Calculated properties

According to r2SCAN meta-GGA, monoclinic Ag4 Au2 Sr3 (C2/m, no. 12) has a plasma frequency of 4.68 eV, a rms Fermi velocity of 8.13 ×10⁵ m/s, a resistivity times mean free path of 18.8 ×10⁻¹⁶ Ω m², a lowest plasma frequency of 3.69 eV, a highest plasma frequency of 5.15 eV and a resistivity times mean free path along best axis of 15.8 ×10⁻¹⁶ Ω m².